First-principles data

Formula; System; Method; Remark; Initial-state In 1s core-level binding energy shift relative to the In average in the defect-free film [eV]; Initial-state ΔBE(In 1s) vs. the same atom without the defect [eV]
amorphous-phase InGaZnO4; "In atom (bonded to 4 O; to 5 O without the defect; 3.93 Å from the defect) at interstitial H (charge -1; as a hydroxyl; nearest metals Ga at 2.3 Å, Ga at 2.4 Å, Zn at 2.4 Å, In at 2.6 Å and Zn at 2.7 Å)"; r2SCAN meta-GGA; "not checked against measurements; a learned potential made the glass; it may ionize in a larger cell; metals trap two of the electrons, and in HSE06 such forms are almost never as stable as charge +1; includes a lasting rearrangement of the glass; without the cell's charged background, about 0.2 eV higher per unit of positive charge; with the core hole its sign may differ"; -0.14; 0.19